Q: What does LDA give for Al2AsN in P4/mmm, tetragonal (-4.5% uniaxial strain along [100], other dimensions held)?
A: The average nearest-neighbor distance ⟨d_NN⟩ is 2.330 Å, the shortest bond length from N to its first coordination sphere is 2.330 Å and the longest N–X distance (X = first-shell neighbor) is 2.347 Å.

Q: What does PBE give for KBiO3 in Pm-3m, cubic (on the lattice of KNbO3)?
A: The average nearest-neighbor distance ⟨d_NN⟩ is 2.180 Å and the average Bi-site bond length (6 nearest neighbors) is 2.013 Å.

Q: What does PBE+D3(BJ) give for 1T-HfS2 in P-3m1 (+3.38% shear strain between [1-100] and [11-20])?
A: The average nearest-neighbor distance ⟨d_NN⟩ is 2.522 Å, the shortest bond length from Hf to its first coordination sphere is 2.522 Å and the longest Hf–X distance (X = first-shell neighbor) is 2.550 Å.

Q: What does r²SCAN+D3(BJ) give for NbSnS2Se2 in Cm (+5.4% shear strain between [010] and [100])?
A: The average nearest-neighbor distance ⟨d_NN⟩ is 2.484 Å, the shortest bond length from Se to its first coordination sphere is 2.528 Å and the longest Se–X distance (X = first-shell neighbor) is 2.794 Å.

Q: What does PBEsol give for MnFeTi4O8 in F-43m, cubic (+2% biaxial strain in the (001) plane, other dimensions held)?
A: The average nearest-neighbor distance ⟨d_NN⟩ is 2.011 Å, the shortest bond length from Ti to its first coordination sphere is 2.044 Å and the longest Ti–X distance (X = first-shell neighbor) is 2.064 Å.

Q: What does r2SCAN give for PbSi3C2Ge2 in Cmm2, orthorhombic (-3% uniaxial strain along [001], other dimensions held)?
A: The average nearest-neighbor distance ⟨d_NN⟩ is 2.091 Å, the shortest bond length from Pb to its first coordination sphere is 2.479 Å and the longest Pb–X distance (X = first-shell neighbor) is 2.652 Å.

Q: What does PBE give for bronze-phase TiO2 (+3.6% uniaxial strain along [010], other dimensions held)?
A: The average nearest-neighbor distance ⟨d_NN⟩ is 1.890 Å, the shortest bond length from O to its first coordination sphere is 1.785 Å and the longest O–X distance (X = first-shell neighbor) is 2.157 Å.

Task: estimate the PBE result for rutile-type MgF2 (+2% biaxial strain in the (001) plane, other dimensions held).
Answer: average nearest-neighbor distance ⟨d_NN⟩ 2.031 Å, shortest bond length from Mg to its first coordination sphere 2.031 Å and longest Mg–X distance (X = first-shell neighbor) 2.056 Å

Task: estimate the PBE+D3(BJ) result for NbSe2 in R3m (on the lattice of NbS2).
Answer: average nearest-neighbor distance ⟨d_NN⟩ 2.551 Å and average Se-site bond length (3 nearest neighbors) 2.553 Å

Q: What does PBEsol give for a sheet of NbW2S3Se3?
A: The average nearest-neighbor distance ⟨d_NN⟩ is 2.449 Å, the vertical height h between the lowest and highest atoms is 3.207 Å, the lattice parameter along the a axis is 5.668 Å and the average Nb-site bond length (6 nearest neighbors) is 2.508 Å.

Q: What does PBEsol give for BaPSe3 in P2_1/c, monoclinic (on the lattice of BaPS3)?
A: The average nearest-neighbor distance ⟨d_NN⟩ is 2.388 Å and the average first-shell bond length around the Se site is 2.183 Å.

Q: What does PBEsol give for a sheet of WMoS4 (+2% biaxial strain in its plane)?
A: The average nearest-neighbor distance ⟨d_NN⟩ is 2.407 Å, the vertical height h between the lowest and highest atoms is 3.084 Å, the shortest bond length from W to its first coordination sphere is 2.403 Å and the longest W–X distance (X = first-shell neighbor) is 2.411 Å.

Q: What does PBEsol give for Pb3ZrTi2O9 in Pm (+1.6% uniaxial strain along [001], other dimensions held)?
A: The average nearest-neighbor distance ⟨d_NN⟩ is 2.022 Å, the shortest bond length from Ti to its first coordination sphere is 1.747 Å and the longest Ti–X distance (X = first-shell neighbor) is 2.262 Å.

Q: What does PBE give for Hg2Cd in I4/mmm (remark: doubtful)?
A: The average nearest-neighbor distance ⟨d_NN⟩ is 3.137 Å.

Task: estimate the PBEsol result for Mg2TiO4 in Fd-3m, cubic (on the lattice of Mg2SiO4).
Answer: average nearest-neighbor distance ⟨d_NN⟩ 1.852 Å and average Ti-site bond length (4 nearest neighbors) 1.796 Å

Task: estimate the PBE+D3(BJ) result for Se5Te in C2 (+3% biaxial strain in the (010) plane, other dimensions held).
Answer: average nearest-neighbor distance ⟨d_NN⟩ 2.492 Å, shortest bond length from Te to its first coordination sphere 2.674 Å and longest Te–X distance (X = first-shell neighbor) 2.674 Å

Q: What does PBE give for Pd3Fe in Pm-3m, cubic (on the lattice of Co3Fe)?
A: The average nearest-neighbor distance ⟨d_NN⟩ is 2.512 Å and the average Pd-site bond length (12 nearest neighbors) is 2.512 Å.

Q: What does PBEsol give for Ba2PbO4 in I4/mmm, tetragonal (on the lattice of Ba2HfO4)?
A: The average nearest-neighbor distance ⟨d_NN⟩ is 2.244 Å and the average Pb-site bond length (6 nearest neighbors) is 2.112 Å.

Q: What does PBE give for Sr2CaHf2O7 in I4mm (on the lattice of Sr2CaTi2O7)?
A: The average nearest-neighbor distance ⟨d_NN⟩ is 2.092 Å and the average Hf-site bond length (6 nearest neighbors) is 1.990 Å.

Task: estimate the PBE result for Mg2LiPd in Fm-3m, cubic (on the lattice of Mg2PtPd).
Answer: average nearest-neighbor distance ⟨d_NN⟩ 2.749 Å and average Li-site bond length (8 nearest neighbors) 2.749 Å

Q: What does PBE give for YN in Fm-3m, cubic (on the lattice of LaN)?
A: The average nearest-neighbor distance ⟨d_NN⟩ is 2.655 Å and the average Y-site bond length (6 nearest neighbors) is 2.655 Å.

Task: estimate the PBEsol result for FePO3 in R3m, rhombohedral (-1.5% biaxial strain in the (0001) plane, other dimensions held).
Answer: average nearest-neighbor distance ⟨d_NN⟩ 1.700 Å, shortest bond length from Fe to its first coordination sphere 1.882 Å and longest Fe–X distance (X = first-shell neighbor) 1.882 Å

Q: What does PBEsol give for WMoAl10 in P312, trigonal (+2.25% shear strain between [11-20] and [1-100])?
A: The average nearest-neighbor distance ⟨d_NN⟩ is 2.735 Å, the shortest bond length from Al to its first coordination sphere is 2.727 Å and the longest Al–X distance (X = first-shell neighbor) is 2.897 Å.

Task: estimate the r2SCAN result for AlSb in F-43m (+3% biaxial strain in the (001) plane, other dimensions held).
Answer: average nearest-neighbor distance ⟨d_NN⟩ 2.731 Å, shortest bond length from Sb to its first coordination sphere 2.731 Å and longest Sb–X distance (X = first-shell neighbor) 2.731 Å

Task: estimate the PBEsol result for AsTaO4 in Pmn2_1, orthorhombic (on the lattice of SbTaO4).
Answer: average nearest-neighbor distance ⟨d_NN⟩ 1.909 Å and average As-site bond length (5 nearest neighbors) 2.125 Å

Q: What does PBEsol give for a nanosheet of MgC12 (on the lattice of CdC12)?
A: The average nearest-neighbor distance ⟨d_NN⟩ is 1.603 Å, the vertical height h between the lowest and highest atoms is 7.056 Å and the average Mg-site bond length (30 nearest neighbors) is 4.185 Å.

Task: estimate the PBE result for CoNiSi4 in P4/mmm (+2% uniaxial strain along [001], other dimensions held).
Answer: average nearest-neighbor distance ⟨d_NN⟩ 2.336 Å, shortest bond length from Si to its first coordination sphere 2.331 Å and longest Si–X distance (X = first-shell neighbor) 2.800 Å

Q: What does PBEsol give for KLaZr2O6 in I-42m, tetragonal (+4.5% biaxial strain in the (100) plane, other dimensions held)?
A: The average nearest-neighbor distance ⟨d_NN⟩ is 2.250 Å, the shortest bond length from O to its first coordination sphere is 2.126 Å and the longest O–X distance (X = first-shell neighbor) is 2.210 Å.

Q: What does PBEsol give for HfVO4 in P-421m (+2% biaxial strain in the (001) plane, other dimensions held)?
A: The average nearest-neighbor distance ⟨d_NN⟩ is 1.955 Å, the shortest bond length from Hf to its first coordination sphere is 2.071 Å and the longest Hf–X distance (X = first-shell neighbor) is 2.127 Å.

Task: estimate the r2SCAN result for ZrTiCo2Bi2 in P-4m2, tetragonal (on the lattice of ZrTiCo2Sb2).
Answer: average nearest-neighbor distance ⟨d_NN⟩ 2.576 Å and average Bi-site bond length (4 nearest neighbors) 2.584 Å

Task: estimate the PBE result for Sr2Zr2O3Se3 in Pmmm, orthorhombic (on the lattice of Sr2Zr2O3S3).
Answer: average nearest-neighbor distance ⟨d_NN⟩ 2.417 Å and average Se-site bond length (2 nearest neighbors) 2.504 Å

Task: estimate the PBEsol result for trirutile CoTa2O6 (+1.5% uniaxial strain along [100], other dimensions held).
Answer: average nearest-neighbor distance ⟨d_NN⟩ 1.995 Å, shortest bond length from O to its first coordination sphere 1.974 Å and longest O–X distance (X = first-shell neighbor) 2.095 Å